[r²SCAN+D3(BJ)] TaS₂H in R3m: lowest optical phonon frequency at Γ (imaginary shown as negative) = 263.8 cm⁻¹
[DFT (PBEsol)] SrMgCu₂Zn₂ in P-3m1: lowest optical phonon frequency at Γ (imaginary shown as negative) = 83.58 cm⁻¹, e-ph resistivity at 300 K (I ∥ ab) = 6.244 μΩ·cm, phonon-induced electrical resistivity in the c direction at 300 K = 26.36 μΩ·cm, λ_e-ph = 0.283, electron MFP at 300 K = 14.16 nm
[hybrid DFT (HSE06)] RhPt2Zn in Cmmm: lowest optical phonon frequency at Γ (imaginary shown as negative) = 73.12 cm⁻¹
[DFT (PBEsol)] CsPdBr₃ in C2/m: lowest optical phonon frequency at Γ (imaginary shown as negative) = 22.78 cm⁻¹